Computed values

Compound	Case	Theory	Remark	Result
α-cristobalite SiO2(101) with 4.9 OCH3 per nm²	reaction Ru(tmm)(CO)3 → Ru(tmm)(CO)2* + CO (Ru(tmm)(CO)3 = tricarbonyl(trimethylenemethane)ruthenium), 1.63 nm² cell, gas at 10 Pa	transition-state theory on HSE06-D3(BJ)//r2SCAN+rVV10	r2SCAN+rVV10 missed its lab check on sticking probabilities	log10 of the net rate per site in s⁻¹, ignoring competing reactions (150 °C) -17.2; log10 of the net rate per site in s⁻¹, ignoring competing reactions (250 °C) -13.9; log10 of the net rate per site in s⁻¹, ignoring competing reactions (350 °C) -11.7; log10 of the net rate per site in s⁻¹, ignoring competing reactions (450 °C) -10.0
amorphous HfO2 with 6.7 OH per nm², carrying the product of O-H* + Ru(dmpd)2 → O-Ru(dmpd)* + Hdmpd	reaction Ru(dmpd)* + H2 → RuH(dmpd)* + H* (with that H on an atom that held the fragment), 1.19 nm² cell, gas at 10 Pa	transition-state theory on r2SCAN+rVV10	not checked against measurements; one patch of a glass that a learned potential made; the precursor's own reaction is doubtful; the product can fall back, so it assumes a further step that takes 1 s; the product is barely a minimum	log10 of the net rate per site in s⁻¹, ignoring competing reactions (150 °C) -17.8; log10 of the net rate per site in s⁻¹, ignoring competing reactions (250 °C) -16.4; log10 of the net rate per site in s⁻¹, ignoring competing reactions (350 °C) -15.5; log10 of the net rate per site in s⁻¹, ignoring competing reactions (450 °C) -14.9
bare Ru(0001)	reaction [C8H20NSi]* + Hf(NMe2)4 → NMe2* + [C8H20NSi]Hf(NMe2)3* (Hf(NMe2)4 = tetrakis(dimethylamido)hafnium) at a full inhibitor layer of butyl(dimethylamino)dimethylsilane (bound by SiMe2(nBu)(NMe2) → SiC8H20N* + ½ H2; 1.9 per nm²), less one molecule per cell,, 1.57 nm² cell, gas at 10 Pa	transition-state theory on rev-vdW-DF2//r2SCAN+rVV10	not checked against measurements; from a constrained structure, not a true saddle; the product can fall back, so it assumes a further step that takes 1 s; with estimated vibrations	log10 of the net rate per site in s⁻¹, ignoring competing reactions (150 °C) -17.6; log10 of the net rate per site in s⁻¹, ignoring competing reactions (250 °C) -15.9; log10 of the net rate per site in s⁻¹, ignoring competing reactions (350 °C) -16.6
bare Cu(110)	reaction [C4H9S]* + HfCl4 → Cl* + [C4H9S]HfCl3 at a full inhibitor layer of butanethiol (bound by BuSH → C4H9S* + ½ H2; 5.6 per nm²), 1.08 nm² cell, gas at 10 Pa	transition-state theory on r2SCAN+rVV10	not checked against measurements; from a constrained structure, not a true saddle; the top may be a constrained point on the way into the layer; with estimated vibrations	log10 of the net rate per site in s⁻¹, ignoring competing reactions (150 °C) -15.1; log10 of the net rate per site in s⁻¹, ignoring competing reactions (250 °C) -12.3; log10 of the net rate per site in s⁻¹, ignoring competing reactions (350 °C) -10.4
TiN(100) (clean surface)	reaction [C2H6N]* + Ru(EtCp)(NC4H4) → EtCp* + [C2H6N]Ru(NC4H4) (Ru(EtCp)(NC4H4) = (ethylcyclopentadienyl)(pyrrolyl)ruthenium) at a full inhibitor layer of bis(dimethylamino)dimethylsilane (bound by SiMe2(NMe2)2 → SiC4H12N* + C2H6N*; 1.1 per nm²), cell footprint 1.78 nm², gas pressure set to 10 Pa	transition-state theory on r2SCAN+rVV10	not checked against measurements; from a constrained structure, not a true saddle; its electronic state is in doubt; the final products' energy is unknown; with estimated vibrations	log10 of the net rate per site in s⁻¹, ignoring competing reactions (150 °C) -37.5; log10 of the net rate per site in s⁻¹, ignoring competing reactions (250 °C) -30.5; log10 of the net rate per site in s⁻¹, ignoring competing reactions (350 °C) -25.8
bare W(110) slab	reaction Hf(NMe2)4 → Hf(NMe2)3* + NMe2* (Hf(NMe2)4 = tetrakis(dimethylamido)hafnium) at a full inhibitor layer of aniline (bound by aniline → C6H6N* + ½ H2; 2.7 per nm²), less one molecule per cell,, cell footprint 1.48 nm², gas pressure set to 10 Pa	transition-state theory on r2SCAN+rVV10	not checked against measurements; from a constrained structure, not a true saddle; the product can fall back, so it assumes a further step that takes 1 s; with estimated vibrations	log10 of the net rate per site in s⁻¹, ignoring competing reactions (150 °C) -15.4; log10 of the net rate per site in s⁻¹, ignoring competing reactions (250 °C) -16.2; log10 of the net rate per site in s⁻¹, ignoring competing reactions (350 °C) -16.8